| formula | case | method | wavenumber ν̃ of the lower of two localised N modes across the path in a static lattice [cm⁻¹] | larger of the two nitrogen normal-mode frequencies transverse to the reaction path with the host immobilized [cm⁻¹] |
|---|---|---|---|---|
| saddle-point configuration for an inward N hop at the Mo(111) surface | N at 1.9 at./nm², between its strongest binding sites on the surface and within 2.15 Å below it | rev-vdW-DF2 | 595 | 666 |